HSE06 hybrid DFT run on InGaZnO4 in P2/m, Se substituting for O, no cation disorder, O site with first shell of 1 Ga + 3 In at mean distance 2.15 Å, net spin moment 0 μB in charge state +4 and 1 μB in charge state +3 (remark: it has rearranged away from the named sites; one charge is never the lowest (negative U); an unsure charge correction; from an extrapolated curve; such barriers missed their lab check, and real ones can be far lower) finished: E_b,n (classical, CC diagram, q = +4 before capture) = 0.01 eV, Marcus barrier height for electron trapping at the defect with charge +4 = 0.03 eV, Marcus-theory energy barrier to hole capture, initial charge +3 = 0.00 eV
r²SCAN+rVV10 run on GaN (wurtzite), Mg content 16.7% and Ta content 8.33% of cation sites, cell and ions relaxed to zero stress, single Ga36Mg8Ta4N48 SQS cell finished: average Born dynamical charge of Ga transverse to the c axis = 2.69 e, average Born effective charge of Ga along the c axis = 2.79 e, average Born dynamical charge of Mg transverse to the c axis = 1.86 e, average Born effective charge of Mg along the c axis = 2.07 e, average Born dynamical charge of Ta transverse to the c axis = 3.68 e, average Born effective charge of Ta along the c axis = 4.07 e
r²SCAN+rVV10 run on amorphous SiO2 with 4.1 OH per nm², etch step (*O)2Si(OH)2 + H2O(g) → (*O)Si(OH)3 + *OH (H2O breaking the Si-O back bond, with a neighbouring group of the surface as the proton's relay; once the site has reacted with 1 H2O), at the Si that starts bonded to O at 1.61, O at 1.63, O at 1.63 and O at 1.63 Å, whose 1.63 Å bond breaks, 1.45 nm² cell (remark: one patch of a glass that a learned potential made; one site of one small amorphous model; the surface is metastable, as it has a lower form) finished: Si-O distance at the transition state (a bond that the reaction forms) = 1.77 Å, O-H distance at the transition state (a bond that the reaction forms, shorter of two) = 1.10 Å, O-H distance at the transition state (a bond that the reaction forms, longer of two) = 1.16 Å, O-H distance at the transition state (a bond that the reaction breaks, shorter of two) = 1.32 Å, O-H distance at the transition state (a bond that the reaction breaks, longer of two) = 1.32 Å, scissile Si–O bond length in the transition structure = 1.85 Å
ωB97M-V/SMD//B3LYP-D4 with 12 explicit outer waters run on aqueous [WO2(C6H6O7)(OH)]⁻, octahedral, singlet, ligand bound by 1 alcohol O and 2 carboxyl O, protonated at carboxyl O ×2; ligand, in any protonation state: citrate finished: net IAO charge on the outer-sphere waters = -0.10 e
ωB97X-D3(BJ) run on the gas-phase oxidative addition Rh(CH2CHCH2)(CO)2 + SiH2Cl2 → RhH(CH2CHCH2)(SiHCl2)(CO)2 (remark: a species has a lower, rearranged form) finished: reaction entropy ΔS_r (298 K, 1 bar) = -173.3 J/(mol K), zero-point energy correction to the reaction enthalpy = 5.6 kJ mol⁻¹
r²SCAN+rVV10//rev-vdW-DF2 run on Al(CH3)2Cl2* → Al(CH3)2Cl* + Cl* on Al/Sc-terminated Al3Sc(111) (remark: the same calculation in rev-vdW-DF2 missed its lab check) finished: E_a from the adsorbed reactant = 0.12 eV
HSE06 hybrid DFT run on an In vacancy with added 2 H near the interface of amorphous HfO2 on amorphous In3GaZn2O8, 3.2 Å into the amorphous In3GaZn2O8 from interface 1 (remark: one site in one model; not checked against measurements) finished: E_b (positive = bound) vs. 2 isolated interstitial H atoms 6.3 Å into a-In3GaZn2O8, E_F at midgap of a-In3GaZn2O8 = 0.91 eV, interstitial-H binding energy (positive if bound) relative to 2 separate H_i 6.3 Å into amorphous In3GaZn2O8, Fermi energy at the a-In3GaZn2O8 CBM = 2.12 eV
PBEsol + Boltzmann transport with a constant mean free path run on CsHg in P-1, r2SCAN structure, axes a < b < c (remark: the same calculation in r2SCAN missed its lab check; the mean Hall coefficient's sign depends on the scattering that is assumed) finished: ordinary ⟨R_H⟩ (295 K, B → 0, orientation average) = 1.79 ×10⁻¹⁰ m³/C
rev-vdW-DF2 run on Al(CH3)2 on Al/Ni-terminated NiAl(110) with 12.8 preadsorbed Al atoms/nm², supercell area of 0.94 nm² (remark: an adsorbed state may be short-lived) finished: net Bader charge of the adsorbate = 0.22 e, ΔΦ_ads = 0.04 eV, highest harmonic wavenumber of the adsorbate = 3008 cm-1
ωB97M-V with measured sublimation enthalpies run on net reaction RhH(CO)4(g) + 2H2O2(g) = Rh(s) + 4CO2(g) + (5/2)H2(g) (remark: this method missed its lab check) finished: ΔH_rxn(298 K) = -8.18 eV
PBE0-D3(BJ) run on gas-phase reaction TaFCl4 → TaFCl3 + Cl finished: bond dissociation enthalpy (BDE) at 298 K = 370.9 kJ mol⁻¹, ΔrS(298 K, 1 bar) = 154 J/(mol K)
r²SCAN+rVV10 run on adsorbed Si2Cl6 on Si(110):H with every surface Si site bearing one H, molecularly adsorbed at 0.80 per nm² finished: E_def,surf = 0.01 eV, molecular deformation energy on adsorption = 0.07 eV, E_int between the deformed adsorbate and surface = -0.44 eV, nonlocal dispersion contribution to the adsorption energy = -0.34 eV
r²SCAN-D4//PBE0-D3(BJ) run on gas-phase reaction NbOF3 → NbOF2 + F (remark: not checked against measurements) finished: bond dissociation enthalpy (BDE) at 298 K = 612.4 kJ mol⁻¹
r²SCAN-D4//ωB97X-D3(BJ) run on reactant complex of the gas-phase reaction Si(OCH3)3(CH2CH2CH3) + Si(OH)3(Si(OH)3) → Si(OCH3)2(Si(OH)3)(CH2CH2CH3) + Si(OH)3(OCH3), singlet; second reactant: a molecular model of an oxygen vacancy, which is an Si-Si bond; surface modeled: silica (remark: not checked against measurements) finished: relative enthalpy ΔH at 298 K (isolated reactants taken as zero) = -53.3 kJ mol⁻¹
scalar-relativistic r²SCAN run on pair of neutral Cl and Cr atoms in vacuum, unrestricted formalism, lowest electronic state obtained finished: ⟨S^2⟩ at 1.1 Å separation = 8.75, ⟨S^2⟩ at 1.2 Å separation = 8.76, ⟨S^2⟩ at 1.3 Å separation = 8.76, ⟨S^2⟩ at 1.4 Å separation = 8.76, ⟨S^2⟩ at 1.5 Å separation = 8.77, ⟨S^2⟩ at 1.6 Å separation = 8.77
LAK on r²SCAN geometries run on a-InGaZnO (In:Ga:Zn = 1:3:6), O atom (bonded to 4 Zn; 3.17 Å from the defect) at an O vacancy holding one H (charge +1; as H on metal; the missing O was bonded to 1 In, 1 Ga and 2 Zn; nearest metals Ga at 1.9 Å, Zn at 2.0 Å, Zn at 2.4 Å, In at 2.8 Å and Zn at 3.6 Å) (remark: such values missed their lab check; a learned potential made the glass) finished: ¹⁷O quadrupolar coupling constant C_Q = 1.44 MHz